First-principles data

With GAM, we obtain for the (11$\bar{2}$0) CdO$_3$Sn surface [R3c, rhombohedral] (8.3 Å thick) (remark: doubtful: it includes the strain energy of another functional's geometry) a surface energy per unit area of 0.91 J/m². With r2SCAN+SOC, we obtain for the (100) Pd$_2$Si$_2$Sr surface [I4/mmm, tetragonal] (10.7 Å thick) (remark: doubtful: it includes the strain energy of another functional's geometry) a surface energy per unit area of 1.08 J/m². With DFT (LDA), we obtain for the (100) Ac$_2$H$_4$S$_2$Sr surface [I4/mmm, tetragonal] (8.3 Å thick) (remark: doubtful: it includes the strain energy of another functional's geometry) a surface energy per unit area of 0.97 J/m². Calculations on the (0001) CrMgO$_3$ surface [R$\bar{3}$, rhombohedral] (9.1 Å thick) with DFT-PBEsol yield a surface energy per unit area of 0.85 J/m². Calculations on the (10$\bar{1}$1) Mo$_2$Ta$_2$W$_3$ surface [R$\bar{3}$m, rhombohedral] (11.4 Å thick) with PET-OMat-S (machine-learned potential) yield a surface energy per unit area of 3.21 J/m². Calculations on the (010) GeO$_4$Sr$_2$ surface [Fddd, orthorhombic] (10.4 Å thick) with OFR2 (remark: doubtful: it includes the strain energy of another functional's geometry) yield a surface energy per unit area of 1.04 J/m². Calculations on the (110) AlMoTi$_2$ surface [P4/mmm, tetragonal] (9.1 Å thick) with MACE-MPA-0 (machine-learned potential) yield a surface energy per unit area of 2.00 J/m². Calculations on the (100) BrCs$_2$I$_3$Sn surface [Immm, orthorhombic] (8.6 Å thick) with DFT-PBEsol (remark: doubtful: the k-mesh, or the interpolation on it, may be too coarse) yield a surface energy per unit area of 0.10 J/m². With hybrid DFT (HSE06), we obtain for the (110) surface of Heusler ScPd2Al [Fm-3m] (11.1 Å film) (remark: doubtful: it includes the strain energy of another functional's geometry) a surface energy per unit area of 1.35 J/m². Experiment gives Al2O3 (phase not stated) a mean surface energy of 0.905 J/m² (face). With hybrid DFT (HSE06), we obtain for the (10$\bar{1}$0) Al$_2$O$_3$ surface [P6$_3$/mmc, hexagonal] (10.5 Å thick) a surface energy per unit area of 1.57 J/m². Calculations on the (010) FeO$_6$Sr$_2$Ta surface [P2$_1$/c, monoclinic] (8.4 Å thick) with MACE-MPA-0 (machine-learned potential) (remark: not the ground state) yield a surface energy per unit area of 1.11 J/m². With WC, we obtain for the (101) Ni$_5$Sc$_4$Zr surface [P4/mmm, tetragonal] (12.2 Å thick) (remark: doubtful: it includes the strain energy of another functional's geometry) a surface energy per unit area of 2.16 J/m². Calculations on the (100) CaIn$_7$Ir$_2$ surface [I4/mmm, tetragonal] (6.8 Å thick) with MACE-MPA-0 (machine-learned potential) yield a surface energy per unit area of 0.71 J/m². Calculations on the (11$\bar{2}$0) AsSc$_2$Se surface [R$\bar{3}$m, rhombohedral] (7.6 Å thick) with DFT (r2SCAN) yield a surface energy per unit area of 1.23 J/m². With DFT-PBEsol, we obtain for the (11-20) surface of Ti2Co3Al2 [R3m] (5.5 Å film) (remark: doubtful: the cells may differ in a second way, such as a distortion that only some of them made, so their differences needn't come from the stated change) a surface energy per unit area of 1.73 J/m². With HISS+SOC, we obtain for the (100) IrPt surface [P4/nmm, tetragonal] (8.2 Å thick) (remark: doubtful: it includes the strain energy of another functional's geometry) a surface energy per unit area of 2.78 J/m². With DFT (r2SCAN), we obtain for the (010) ordered AgCl$_{0.5}$Br$_{0.5}$ surface [Fmm2, orthorhombic] (11.8 Å thick) a surface energy per unit area of 0.09 J/m². With HISS, we obtain for the (10$\bar{1}$1) hexagonal Gd$_2$O$_2$S surface (11.8 Å thick) (remark: doubtful: it includes the strain energy of another functional's geometry) a surface energy per unit area of 1.80 J/m². With hybrid DFT (HSE06), we obtain for the (11-20) surface of Mg4Ir2GeSi [P-6m2] (8.4 Å film) (remark: doubtful: it includes the strain energy of another functional's geometry) a surface energy per unit area of 1.37 J/m². Calculations on the (100) PtSSn surface [Pca2$_1$, orthorhombic] (12.2 Å thick) with hybrid DFT (HSE06) yield a surface energy per unit area of 1.12 J/m². With MACE-MPA-0 (machine-learned potential), we obtain for the (110) surface of Pb3Sn2SeTe4 [I4/mmm] (12.6 Å film) a surface energy per unit area of 0.12 J/m². Calculations on the (100) surface of TiMoCu [P4/nmm] (6.2 Å film) with DFT-PBEsol yield a surface energy per unit area of 2.88 J/m². With HISS, we obtain for the (10-10) surface of Sc3NiAl3Si2 [P-62m] (22.7 Å film) (remark: doubtful: it includes the strain energy of another functional's geometry) a surface energy per unit area of 1.42 J/m². With SevenNet-l3i5+D3(BJ) (machine-learned potential), we obtain for the (010) BiCaClO$_2$ surface [P2$_1$/m, monoclinic] (6.1 Å thick) a surface energy per unit area of 0.74 J/m².